- cubic CsBH₄ (F-43m), (100) facet: r2SCAN surface energy per unit area 0.10 J m-2